Simulation summary

## near-interface H interstitial in GeO2/Ge(001), z = 0.3 Å into a-GeO2 (z = 0 at interface 2), nearest bonded atoms 1 O at q = +1 and 1 Ge at q = -1
HSE06 results
remark: one site in one model; one charge is only metastable; its rebonding leaves an atom further out short of a bond; this method missed its lab check; includes rebonding
vertical CTL (0 → +1) referenced to the Ge VBM: 0.02 eV
reorganisation energy released in charge state +1 after vertical charge transition from 0: 1.56 eV
ΔQ = (Σ m_i ΔR_i²)^½ between charge states +1 and 0: 18.3 amu^½ Å